According to MACE-MPA-0 (machine-learned potential), triclinic Ag2K2S4Ti (P1, #1) has an incompressibility of 14 GPa.